At the r2SCAN level, a Ga atom (bonded to 4 O; 3.91 Å from the defect) at interstitial H (charge +1; as a hydroxyl; nearest metals In at 2.6 Å, Zn at 2.7 Å, Zn at 2.7 Å, Zn at 2.7 Å and Ga at 3.3 Å) in amorphous InGaZnO4 of low density (5.24 g/cm³) (remark: not checked against measurements; a learned potential made the glass; without the cell's charged background, about 0.2 eV higher per unit of positive charge; with the core hole its sign may differ) shows an initial-state gallium 1s core-electron binding energy minus its mean value in the film without defects of -0.12 eV and an initial-state contribution to the Ga 1s binding energy shift, referenced to the same atom with no defect present of 0.02 eV.
According to transition-state theory on rev-vdW-DF2//r2SCAN+rVV10, the reaction O-H* + MoO2Cl2 → O-MoO2Cl* + HCl at a full inhibitor layer of CF3COOH (bound by CF3COOH + OH* → C2O2F3* + H2O; 3.4 per nm²) on amorphous SiO2 with 4.1 OH per nm² (1.45 nm² cell, gas at 10 Pa) (remark: not checked against measurements; one patch of a glass that a learned potential made; the slab has a lower form; with estimated vibrations) has a log10 of the net rate per site in s⁻¹ at 250 °C, for this reaction in the absence of competing ones of -11.9, a log10 of the net rate per site in s⁻¹ at 400 °C, for this reaction in the absence of competing ones of -9.4 and a log10 of the net rate per site in s⁻¹ at 550 °C, for this reaction in the absence of competing ones of -7.9.